According to PBEsol, PbCO₂Cl [C2/m, monoclinic] has a min. optical phonon freq. at Γ (imag. as negative) of 35.44 cm^-1, a relative permittivity ε_r (electronic contribution, averaged over directions) of 4.744 and a static refractive index n(0) averaged over directions of 2.178.